{"compound": "Zr3O4F4", "space_group": "P-43m", "method": "r2SCAN meta-GGA", "formation energy [eV per atom]": -3.79}
{"compound": "TaI3F6", "space_group": "P1", "method": "r2SCAN+rVV10", "formation energy [eV per atom]": -2.27}
{"compound": "YZnGa", "space_group": "P-3m1", "method": "r2SCAN meta-GGA", "formation energy [eV per atom]": -0.62}
{"compound": "Sc2Sn7", "space_group": "Pmmn", "method": "r2SCAN meta-GGA", "formation energy [eV per atom]": -0.27}
{"compound": "diniobium pentoxide", "space_group": "C2", "observed": "Nb2O5 (phase not stated): formation enthalpy -463.2 kcal/mol (298 K)", "method": "r2SCAN+rVV10", "formation energy [eV per atom]": -2.59}
{"compound": "NaOs2O5Cl2", "space_group": "Amm2", "method": "r2SCAN meta-GGA", "formation energy [eV per atom]": -1.18}
{"compound": "LiMoO3", "space_group": "Pnma", "method": "r2SCAN meta-GGA", "formation energy [eV per atom]": -2.18}
{"compound": "BaCdOS", "space_group": "Pnma", "method": "r2SCAN meta-GGA", "formation energy [eV per atom]": -1.87}
{"compound": "SrGeS2", "space_group": "P2_1/m", "method": "r2SCAN meta-GGA", "formation energy [eV per atom]": -1.39}
{"compound": "Na2TiN2", "space_group": "Ibam", "method": "r2SCAN meta-GGA", "formation energy [eV per atom]": -0.89}
{"compound": "Nb4C3S", "space_group": "R-3m", "method": "r2SCAN meta-GGA", "formation energy [eV per atom]": -0.75}
{"compound": "LiCuSe", "space_group": "Pca21", "method": "r2SCAN meta-GGA", "formation energy [eV per atom]": -0.71}
{"compound": "KIr2As2", "space_group": "I4/mmm", "method": "r2SCAN meta-GGA", "formation energy [eV per atom]": -0.54}
{"compound": "V7CrB8P4", "space_group": "P-6m2", "method": "r2SCAN+rVV10", "formation energy [eV per atom]": -0.81}
{"compound": "actinium sesquioxide", "space_group": "P-3m1", "method": "HSE06 hybrid DFT", "formation energy [eV per atom]": -3.41}
{"compound": "Zn3WO6", "space_group": "R3", "method": "HSE06 hybrid DFT", "formation energy [eV per atom]": -1.73}